{"formula": "Ta5Mo2", "sg": "C2/m", "xc": "r²SCAN", "permittivity at 633 nm (ε1)": -0.41, "permittivity at 633 nm (ε2)": 20}
{"formula": "hexagonal CuNi₃Nb₂", "sg": "P6₃/mmc, no. 194", "xc": "r²SCAN", "permittivity at 633 nm (ε1)": -11, "permittivity at 633 nm (ε2)": 30}